DFT results

tetragonal Ni4PdInP (space group #123) | phonons alone in PBEsol, at 300 K | mean free path of electrons at 300 K: 21.8 nm
tetragonal Th2Zn (space group #140) | phonons alone in PBEsol, at 300 K | mean free path of electrons at 300 K: 3.9 nm
β-magnesium silver antimonide | phonons alone in PBEsol, at 300 K | mean free path of electrons at 300 K: 10.6 nm
L12 NbZn3 | phonons alone in PBEsol, at 300 K | mean free path of electrons at 300 K: 14.4 nm
cubic YRh3C (space group #221) | phonons alone in PBEsol, at 300 K | mean free path of electrons at 300 K: 50.7 nm
tetragonal MgPt2Be (space group #123) | phonons alone in PBEsol, at 300 K | mean free path of electrons at 300 K: 30.8 nm
trigonal TcRh2 (space group #164) | phonons alone in PBEsol, at 300 K | mean free path of electrons at 300 K: 6.4 nm
B2 ScAl (space group Pm-3m) | phonons alone in PBEsol, at 300 K | mean free path of electrons at 300 K: 13.0 nm
tetragonal BaRu2B2 (space group #139) | phonons alone in PBEsol, at 300 K | mean free path of electrons at 300 K: 3.6 nm
rhombohedral Ni3Cd2S2 (space group #166) | phonons alone in PBEsol, at 300 K | mean free path of electrons at 300 K: 10.7 nm
SrIr2Ge2 (space group I4/mmm) | phonons alone in PBEsol, at 300 K | mean free path of electrons at 300 K: 12.3 nm
hexagonal Pt3HgTl2 (space group #191) | phonons alone in PBEsol, at 300 K | mean free path of electrons at 300 K: 11.2 nm